Computed values

Experimentally, Zr0.5Ti0.5O2 (orthorhombic, Pbcn) has a density of 5.15 g/cm³ (theoretical density from unit cell).
Q: What does DFT (PBEsol) give for ordered Zr$_{0.5}$Ti$_{0.5}$O$_{2}$ (C2/m)?
A: The lattice parameter a is 12.70 angstrom, the unit-cell parameter b is 3.864 angstrom, the lattice parameter c is 6.764 angstrom, the mass density is 4.249 g/cc, the mean nearest-neighbour (NN) spacing is 1.908 angstrom and the β (conventional cell) is 107.0 degrees.